First-principles data

## MgBaSb2 (I4/mmm, #139)
r2SCAN+rVV10, for the best-conducting or the mean polarisation results
energy of the lowest-lying plasmon mode for the most conducting or the mean polarization: 1.76 eV